Simulation summary

Crystal, System, Theory, Remark, Initial-state O 1s binding-energy shift (relative to its element's mean in the defect-free film) [eV], Initial-state O 1s binding-energy shift (relative to the same atom without the defect) [eV]
amorphous InGaZnO4, "O atom (bonded to 2 In and 2 Zn; 2.97 Å from the defect) at an O vacancy holding two H (charge 0; as two H on metals; the missing O was bonded to 1 In, 1 Ga and 1 Zn; nearest metals Ga at 1.8 Å, Zn at 2.2 Å, In at 2.3 Å, Zn at 2.8 Å and Ga at 3.6 Å)", r²SCAN, not checked against measurements; a learned potential made the glass; includes a lasting rearrangement of the glass; with the core hole its sign may differ, 0.42, -0.02